Calculated properties

Compound	Case	Theory	Remark	Result
free-standing slab model of the (100) surface of polar orthorhombic Pmn2_1 HfO$_2$ containing 7 cation layers	indexing cell: 3.4 × 5.1 × 3.8 Å, adsorbates: none	LDA on r²SCAN+rVV10 geometries	not checked against measurements; it may have no barrier to the lower form; only metastable	surface energy (mean of both faces) 2.09 J/m2; energy relative to the bulk monoclinic (P21/c) phase 826.1 meV per cation; magnitude of the difference between its faces' vacuum levels 0.00 eV
slab model of the monoclinic ZrO$_2$ (111) surface (P21/c, free-standing, 5 cation layers)	4 O_ads (peroxide)/49 Å² on each face	r²SCAN on r²SCAN+rVV10 geometries	not checked against measurements	surface energy (mean of both faces, relative to the crystal and free O2 at 0 K) 2.01 J/m2; energy relative to the bulk monoclinic (P21/c) phase and free O2 at 0 K 619.0 meV per cation; energy change from the bare film (per O added as a peroxide, taking up O2, negative if favorable) 0.514 eV; magnitude of the difference between its faces' vacuum levels 0.00 eV
slab model of the monoclinic Hf$_{0.5}$Zr$_{0.5}$O$_2$ (111) surface (P21/c, free-standing, 8 cation layers)	interleaved Hf and Zr atomic planes, adsorbate-free	PBEsol on r²SCAN+rVV10 geometries	not checked against measurements	surface energy (mean of both faces) 1.34 J/m2; energy relative to the bulk monoclinic (P21/c) phase 256.0 meV per cation; magnitude of the difference between its faces' vacuum levels 0.01 eV